Crystal; Space group; Case; Functional; Result
triclinic RbCdAsBr3Cl3; P1, no. 1; -; HSE06; "calculated smallest direct gap 4.104 eV; shear modulus (Hill average) 5.23 GPa; Young's modulus (Hill average) 13.91 GPa; Poisson's ratio (Hill average) 0.330; longitudinal speed of sound in a polycrystal 2.486 km/s; transverse speed of sound in a polycrystal 1.253 km/s"
trigonal BaLuO6Cl; P312, no. 149; -; r2SCAN; volume 14.8 Å³ per atom
tetragonal RuSn2; I4/mcm, no. 140; biaxial ε_∥ = -0.8%, (100) plane; PET-OMat-S (machine-learned potential); lowest optical phonon at the zone centre (negative if imaginary) 74.24 cm⁻¹
fluorite-type SrCl2; Fm-3m, no. 225; biaxially strained by +2.4% in the (111) plane, cell otherwise fixed; r2SCAN; "mean distance to the nearest neighbour 3.042 Å; shortest distance from Cl to its first shell of neighbours 3.042 Å; longest distance from Cl to its first shell of neighbours 3.088 Å"